Calculated properties

According to r2SCAN, TiW<sub>2</sub>N<sub>3</sub> (titanium tungsten nitride) (P-6m2, #187) has a resistivity at 300 K of 41.6 μΩ cm.
At the r2SCAN level, B2 ScAg (+2% uniaxial strain along [001]) shows a resistivity at 300 K of 19.5 μΩ cm.
According to PBEsol, Ti<sub>2</sub>NbCN<sub>2</sub> (I4/mmm, #139) has a resistivity at 300 K of 17.5 μΩ cm.
At the r2SCAN level, NiI (nickel iodide) (Fm-3m, #225) shows a resistivity at 300 K of 17.1 μΩ cm.